Simulation summary

## K2PbNp3S8 (potassium lead neptunium sulfide) (space group No. 160)
r²SCAN+rVV10 results
average Bader charge of K: 0.83 e
average Bader charge of Pb: 1.06 e
average Bader charge of Np: 2.06 e
average Bader charge of S: -1.11 e

## intermetallic CoPt2Sn4 (space group No. 166)
r²SCAN results
remark: metallic, and in good metals electrons carry most of the heat
bulk/shear modulus ratio: 2.65
speed of longitudinal sound waves: 3.89 km/s
vt: 1.95 km/s
vm: 2.19 km/s
θ_Debye: 238 K
κ_min: 0.58 W/mK

## intermetallic Sr3Zn4Ga2 (space group No. 12)
r²SCAN results
interband ε2 at 0.5 eV: 84
interband ε2 at 0.75 eV: 51
interband ε2 at 1 eV: 30
interband ε2 at 1.25 eV: 25
interband ε2 at 1.5 eV: 17
interband ε2 at 2 eV: 7.5

## CeAg2In Heusler compound
r²SCAN results
cerium 5d density of states at the Fermi energy per eV per cerium atom: 0.67
cerium 4f density of states at the Fermi energy per eV per cerium atom: 0.42
silver 4d density of states at the Fermi energy per eV per silver atom: 0.045
indium 5s density of states at the Fermi energy per eV per indium atom: 0.013
indium 5p density of states at the Fermi energy per eV per indium atom: 0.40